Simulation summary

Formula & Case & Functional & Remark & Result \\
\hline
o-phase Hf$_{0.5}$Zr$_{0.5}$O$_2$(100) on an amorphous SiO$_2$ layer & O vacancy (charge 0; 0.6 Å into the amorphous SiO2 from the interface; nearest its centre are O at 1.4 Å, O at 2.1 Å and Hf at 2.3 Å) in a stack & PBEsol on HSE06 geometries & atoms' shifts narrowly missed their lab check; one small model of the interface; the alloy is an ordered stand-in; includes a wider rearrangement of the stack & initial-state O 1s binding-energy shift caused by the defect (one atom 2.9 Å from the defect's centre, the lower in value of 2 sorts there) -0.03 eV; initial-state O 1s binding-energy shift caused by the defect (one atom 2.9 Å from the defect's centre, the higher in value of 2 sorts there) 0.03 eV; initial-state O 1s binding-energy shift caused by the defect (one atom 3.0 Å from the defect's centre, the lower in value of 2 sorts there) -0.08 eV; initial-state O 1s binding-energy shift caused by the defect (mean over 2 atoms 3.0 Å from the defect's centre, the higher in value of 2 sorts there) 0.01 eV; initial-state O 1s binding-energy shift caused by the defect (one atom 3.1 Å from the defect's centre) 0.05 eV; initial-state Si 2p binding-energy shift caused by the defect (one atom 3.3 Å from the defect's centre) -0.20 eV \\
SiO$_2$/GaN system (polar GaN orientations) & O vacancy with added H (charge +3; 1.6 Å into the amorphous SiO2 from the interface at the Ga face (0001) of GaN; nearest its centre are H at 0.0 Å, O at 1.0 Å and O at 1.9 Å) in a stack & PBEsol on HSE06 geometries & atoms' shifts narrowly missed their lab check; one small model of the interface; atoms move off their sites; the passivant doesn't stay bonded at the defect & initial-state O 1s binding-energy shift caused by the defect (one atom 1.0 Å from the defect's centre) 3.85 eV; initial-state O 1s binding-energy shift caused by the defect (one atom 1.9 Å from the defect's centre) 2.33 eV; initial-state Si 2p binding-energy shift caused by the defect (one atom 2.3 Å from the defect's centre) 2.23 eV; initial-state Ga 2p binding-energy shift caused by the defect (one atom 2.6 Å from the defect's centre) 1.81 eV; initial-state O 1s binding-energy shift caused by the defect (one atom 2.6 Å from the defect's centre) 1.77 eV; initial-state Si 2p binding-energy shift caused by the defect (one atom 2.6 Å from the defect's centre) 2.35 eV \\